Within DFT (r2SCAN), Ga1 Hf2 [I4/mmm] is found to have a formation energy from the elements of -0.4 eV atom⁻¹.
Within PET-MAD-S 1.6+D3(BJ) (machine-learned potential), P8Se3S [Cm] is found to have a formation energy from the elements of 0.0 eV atom⁻¹.
Ga4Al2Sb3P3 [P3m1] was studied in DFT (r2SCAN), where its formation energy from the elements equals -0.3 eV atom⁻¹.
AuPSe4 [P-1] was studied in DFT-LDA, where its formation energy from the elements equals 0.0 eV atom⁻¹.
Within PET-OMAD-S (machine-learned potential), LaHgSi [I41md] is found to have a formation energy from the elements of -0.6 eV atom⁻¹.
At1 H4 N1 [Imm2] was studied in r2SCAN+D3(BJ), where its formation energy from the elements equals -0.5 eV atom⁻¹.
Hf1 P1 Sb1 Zr1 [R3m] was studied in MS-B86bl, where its formation energy from the elements equals -1.1 eV atom⁻¹.
HfMo4Se9Te [P3m1] was studied in hybrid DFT (HSE06) (remark: doubtful: it includes the strain energy of another functional's geometry), where its formation energy from the elements equals -0.5 eV atom⁻¹.
Cu4 Er1 Zn1 [F-43m] was studied in DFT (PBEsol), where its formation energy from the elements equals -0.2 eV atom⁻¹.
Nb4Li3 [P6/mmm] was studied in hybrid DFT (HSE06), where its formation energy from the elements equals 0.4 eV atom⁻¹.
CaMoN2 [P63/mmc] was studied in DFT (PBEsol), where its formation energy from the elements equals -1.1 eV atom⁻¹.
C5 Nb4 Si1 W2 [P3m1] was studied in optB88-vdW (remark: doubtful: it includes the strain energy of another functional's geometry), where its formation energy from the elements equals -0.2 eV atom⁻¹.
Within DFT (PBEsol), Cu1 Ti3 [Pm-3n] is found to have a formation energy from the elements of -0.1 eV atom⁻¹.
Hg2 Mg3 Se3 Te2 [Cm] was studied in DFT (r2SCAN), where its formation energy from the elements equals -0.9 eV atom⁻¹.
Within rVV10, Hf1 Se3 Te3 Zr2 [P31m] is found to have a formation energy from the elements of -1.1 eV atom⁻¹.
Within DFT (r2SCAN), Ba2 S3 [P-1] is found to have a formation energy from the elements of -1.9 eV atom⁻¹.
Ru3 Si2 Ta1 [P4/mmm] was studied in DFT (PBEsol), where its formation energy from the elements equals -0.6 eV atom⁻¹.
As1 Ti1 V1 [P4/nmm] was studied in DFT (PBEsol), where its formation energy from the elements equals -0.5 eV atom⁻¹.
Cd1 F6 Mg1 Rb2 [Fm-3m] was studied in WC, where its formation energy from the elements equals -3.0 eV atom⁻¹.
Within DFT (r2SCAN), Cu1 In1 Zr1 [P63/mmc] is found to have a formation energy from the elements of -0.3 eV atom⁻¹.
Within DFT (r2SCAN), Cd2Mg5O7 [R3m] is found to have a formation energy from the elements of -2.3 eV atom⁻¹.
Within DFT (PBEsol), In1 Pt2 Sc1 [Cmcm] is found to have a formation energy from the elements of -0.9 eV atom⁻¹.
Al3 Ta4 [P6/mmm] was studied in DFT (PBEsol), where its formation energy from the elements equals -0.2 eV atom⁻¹.
Mg1 Pr1 Zn1 [P-62m] was studied in PET-OMat-S (machine-learned potential), where its formation energy from the elements equals -0.3 eV atom⁻¹.